Task: estimate the r2SCAN meta-GGA result for RhSn2 in Fm-3m (on the lattice of PtSn2).
Answer: mean distance to the closest neighbouring atom 2.809 Å and Rh-site bond length averaged over the 8 nearest neighbours 2.809 Å

Q: What does r²SCAN+rVV10 give for copper metasilicate in #51 (remark: not the ground state)?
A: The magnetic moment per atom is 0.20 μB per atom.

Q: What does r2SCAN meta-GGA give for MoN6W5 in #156?
A: The phonon resistivity ρph perpendicular to c at T = 300 K is 74.50 micro-ohm cm, the c-axis electron-phonon resistivity at 300 K is 48.95 micro-ohm cm, the λe-ph is 1.419 and the mean free path le of conduction electrons at 300 K is 1.687 nm.

Q: What does optB88-vdW give for CdMgS3Zn in #160?
A: The calculated Eg is 1.66 eV.